Computed values

[RPBE on r2SCAN geometries] W substituting for Pd in amorphous Pd78Cu6Si16, averaged over sites (remark: not checked against measurements; a learned potential made the glass): substitution energy (against bulk W and bulk Pd) = 1.31 eV
[DFT-PBEsol] orthorhombic Pca2₁ ZrO2, coherent (nucleation-free) switching through Pbcm, oxygen shifting across the cation planes, (001) film, +2% biaxial strain (remark: not checked against measurements): switching barrier = 140.4 meV per formula unit, spontaneous polarization (half the charge switched along c) = 69.5 μC/cm²
[ωB97M-V//r2SCAN+rVV10] LaCl3(10-10) facet, reaction La* + 3 Cl* + Hhfac(g) → La vacancy + LaCl2(hfac)(g) + HCl(g) at a top La atom (originally bonded to 8 Cl), surface unit cell of 1.96 nm² (remark: r2SCAN+rVV10 missed its lab check on which materials etch): overall reaction energy per atom removed = 4.77 eV
[r2SCAN+rVV10] wurtzite AlN co-doped with Sr (25% of cation sites) and Ti (25% of cation sites), 0 GPa, Al24Sr12Ti12N48 quasirandom supercell, single configuration: static permittivity perpendicular to c (at fixed strain) = 12.14, static permittivity along c (at fixed strain) = 14.76
[ωB97X-D3(BJ)] gaseous VO(OiPr)3⁺, doublet, cation of: triisopropoxooxovanadium: Hirshfeld charge on the V atom = 0.63 e, Hirshfeld charge on the lone O on the central V = -0.26 e, least positive Hirshfeld charge on one isopropoxo ligand = 0.08 e, most positive Hirshfeld charge on one isopropoxo ligand = 0.46 e, Hirshfeld spin population on the V atom = -0.03, Hirshfeld spin population on the lone O on the central V = 0.03
[r2SCAN+rVV10] pseudomorphic Co overlayer on Os(0001): biaxial misfit strain (positive if stretched) (against its own hcp (0001)) = 10.8 %
[r2SCAN+rVV10] monoclinic (P21/c) HfO2, clamped to the polar phase's (111) plane at 0% biaxial strain, in its own lowest orientation (remark: the monoclinic phase is strongly distorted): effective coordination number of Hf = 6.2, mean bond length of Hf = 2.114 Å, effective coordination number of O = 3.2, mean bond length of O = 2.118 Å
[optB88-vdW//rev-vdW-DF2] SiH(CH3)3/Ni(111) (remark: the same calculation in rev-vdW-DF2 missed its lab check): adsorption energy (negative if bound) = -0.53 eV, formation energy (against CH4(g), SiH4(g) and H2(g)) = 0.14 eV